Calculated properties

Al5Be4In4LiN20Si6 (Pc) / DD-r2SCANH with spin-orbit coupling / calculated band gap: 5.27 eV